| Crystal | Space group | System | Theory | Remark | Result |
|---|---|---|---|---|---|
| rhombohedral AlIr | R3̄m, #166 | keeping the AlCu lattice | LDA | - | density of states within about 0.2 eV of the Fermi level 0.453 states/eV per atom; mean Fermi velocity 7.691 10⁵ m/s |
| hexagonal K₂Zn₃N₂Te | P6/mmm, #191 | - | LDA | - | density 3.712 g/cm³; mean distance to the nearest neighbour 2.288 Å; lattice constant a 6.173 Å; lattice constant c 5.827 Å; mean distance from the K site to its 14 nearest neighbours 3.408 Å |
| monoclinic chromium(II) bromide | C2/m, #12 | - | LDA (VWN) | not the ground state | largest spin moment on one atom 3.544 μB |
| tetragonal KLiSnN₂ | P4̄m2, #115 | ε_biax = +1% in the (100) plane | AM05 | - | calculated band gap 0.7 eV |